Task: estimate the DFT (r2SCAN) result for hexagonal Be2Gd2GeSi in #187.
Answer: net spin moment 2.55 μ_B/atom

Q: What does DFT (r2SCAN) give for trigonal cobalt rhodium antimonide (CoRhSb2) in #164?
A: The lightness in the CIE L*a*b* color space is 75, the CIE 1976 a* coordinate is 2, the b* coordinate in CIELAB colour space is 10 and the chroma C* is 10.